DFT results

ScAuGe [P4/nmm] by SCAN (remark: doubtful: it includes the strain energy of another functional's geometry) → configurational energy (F-43m ordering taken as zero) 423.5 meV/atom
CsKAgInCl6 [P4/nmm, No. 129] by PBEsol → configurational energy (F-43m ordering taken as zero) -1.597 meV/atom
manganese platinum antimonide MnPtSb [P-43m, No. 215] by WC (remark: doubtful: it includes the strain energy of another functional's geometry) → configurational energy (F-43m ordering taken as zero) 218.2 meV/atom
zirconium platinum germanide ZrPtGe [P42/mmc, No. 131] by PBEsol → configurational energy (F-43m ordering taken as zero) 414.3 meV/atom